[r2SCAN+rVV10] free-standing (010) slab of antipolar orthorhombic (Pbca) HfO2 with 6 cation layers, indices for (a, b, c) = (10.0, 5.2, 5.0) Å, substitutional NH on O sites, 2 per 50 Å² on each side (remark: the same calculation in HSE06 missed its lab check; sensitive to the arrangement of H; the k-mesh can miss a band edge): average bulk-referenced IP of the two surfaces = 7.95 eV
[r2SCAN+rVV10] polar orthorhombic (Pca21) HfO2 with Al on 6.25% of the cation sites and Nb on 6.25% of the cation sites, (001) film at -2% biaxial strain, one quasi-random Hf28Al2Nb2O64 cell: average first-shell bond length of Al = 1.916 angstrom